First-principles data

Within GGA-PBEsol, monoclinic BiSbSi₂O₇ (C2, monoclinic) is found to have a ⟨ε∞⟩ of 4.355 and a zero-frequency electronic refractive index (directional average) of 2.087. Substitutional Nb on the Ti site in Heusler AlCu₂Ti (1 in 8) was studied in r²SCAN+SOC, where its energy of substitution equals 0.9 eV.